Calculated properties

LaYGa2 in Amm2 was studied in r2SCAN meta-GGA, where its plasma frequency equals 2.28 eV, its root mean square (RMS) electron velocity on the Fermi surface equals 2.92 ×10⁵ m/s, its λ × ρ0 equals 29.3 ×10⁻¹⁶ Ω m², its lowest Drude plasma frequency equals 2.10 eV, its maximum plasma energy ħω_p equals 2.43 eV and its ρ × λ (best axis) equals 28.2 ×10⁻¹⁶ Ω m².

Within r2SCAN meta-GGA, Pd3S2 in R32 is found to have a plasma frequency of 3.21 eV, a root mean square (RMS) electron velocity on the Fermi surface of 4.37 ×10⁵ m/s, a λ × ρ0 of 22.2 ×10⁻¹⁶ Ω m², a lowest Drude plasma frequency of 3.14 eV, a maximum plasma energy ħω_p of 3.33 eV and a ρ × λ (best axis) of 21.4 ×10⁻¹⁶ Ω m².

MoPd9Cu2 in P4/mmm was studied in r2SCAN meta-GGA, where its plasma frequency equals 3.61 eV, its root mean square (RMS) electron velocity on the Fermi surface equals 2.86 ×10⁵ m/s, its λ × ρ0 equals 12.6 ×10⁻¹⁶ Ω m², its lowest Drude plasma frequency equals 3.23 eV, its maximum plasma energy ħω_p equals 3.79 eV and its ρ × λ (best axis) equals 12.2 ×10⁻¹⁶ Ω m².

Ba2Ir2In in C2/c was studied in r2SCAN meta-GGA, where its plasma frequency equals 2.59 eV, its root mean square (RMS) electron velocity on the Fermi surface equals 3.74 ×10⁵ m/s, its λ × ρ0 equals 30.4 ×10⁻¹⁶ Ω m², its lowest Drude plasma frequency equals 1.89 eV, its maximum plasma energy ħω_p equals 3.32 eV and its ρ × λ (best axis) equals 20.2 ×10⁻¹⁶ Ω m².

Within r2SCAN meta-GGA, LaCe2YS4 in P2/m is found to have a plasma frequency of 3.85 eV, a root mean square (RMS) electron velocity on the Fermi surface of 4.40 ×10⁵ m/s, a λ × ρ0 of 15.6 ×10⁻¹⁶ Ω m², a lowest Drude plasma frequency of 3.81 eV, a maximum plasma energy ħω_p of 3.90 eV and a ρ × λ (best axis) of 15.4 ×10⁻¹⁶ Ω m².

LaY3Pd2 in Pmc21 was studied in r2SCAN meta-GGA, where its plasma frequency equals 2.13 eV, its root mean square (RMS) electron velocity on the Fermi surface equals 2.20 ×10⁵ m/s, its λ × ρ0 equals 26.3 ×10⁻¹⁶ Ω m², its lowest Drude plasma frequency equals 1.76 eV, its maximum plasma energy ħω_p equals 2.58 eV and its ρ × λ (best axis) equals 19.6 ×10⁻¹⁶ Ω m².

BaNiAgP in P4/nmm was studied in r2SCAN meta-GGA, where its plasma frequency equals 4.19 eV, its root mean square (RMS) electron velocity on the Fermi surface equals 5.30 ×10⁵ m/s, its λ × ρ0 equals 16.4 ×10⁻¹⁶ Ω m², its lowest Drude plasma frequency equals 1.67 eV, its maximum plasma energy ħω_p equals 4.99 eV and its ρ × λ (best axis) equals 11.9 ×10⁻¹⁶ Ω m².

Within r2SCAN meta-GGA, Sc6Rh5In in Immm is found to have a plasma frequency of 3.78 eV, a root mean square (RMS) electron velocity on the Fermi surface of 4.29 ×10⁵ m/s, a λ × ρ0 of 15.7 ×10⁻¹⁶ Ω m², a lowest Drude plasma frequency of 3.31 eV, a maximum plasma energy ħω_p of 4.03 eV and a ρ × λ (best axis) of 13.9 ×10⁻¹⁶ Ω m².

Within r2SCAN meta-GGA, Y3Rh4Si4 in Immm is found to have a plasma frequency of 3.27 eV, a root mean square (RMS) electron velocity on the Fermi surface of 3.97 ×10⁵ m/s, a λ × ρ0 of 19.2 ×10⁻¹⁶ Ω m², a lowest Drude plasma frequency of 2.30 eV, a maximum plasma energy ħω_p of 3.77 eV and a ρ × λ (best axis) of 13.8 ×10⁻¹⁶ Ω m².

Within r2SCAN meta-GGA, CaLa2MgIr in P4/mmm is found to have a plasma frequency of 3.17 eV, a root mean square (RMS) electron velocity on the Fermi surface of 4.80 ×10⁵ m/s, a λ × ρ0 of 25.3 ×10⁻¹⁶ Ω m², a lowest Drude plasma frequency of 2.70 eV, a maximum plasma energy ħω_p of 3.38 eV and a ρ × λ (best axis) of 22.6 ×10⁻¹⁶ Ω m².

La5Zn2Al in I4/mcm was studied in r2SCAN meta-GGA, where its plasma frequency equals 2.28 eV, its root mean square (RMS) electron velocity on the Fermi surface equals 2.36 ×10⁵ m/s, its λ × ρ0 equals 24.4 ×10⁻¹⁶ Ω m², its lowest Drude plasma frequency equals 2.22 eV, its maximum plasma energy ħω_p equals 2.41 eV and its ρ × λ (best axis) equals 22.3 ×10⁻¹⁶ Ω m².

Within r2SCAN meta-GGA, Y2Sc2Sn2N in I4/mmm is found to have a plasma frequency of 1.85 eV, a root mean square (RMS) electron velocity on the Fermi surface of 2.25 ×10⁵ m/s, a λ × ρ0 of 39.9 ×10⁻¹⁶ Ω m², a lowest Drude plasma frequency of 1.70 eV, a maximum plasma energy ħω_p of 1.92 eV and a ρ × λ (best axis) of 36.4 ×10⁻¹⁶ Ω m².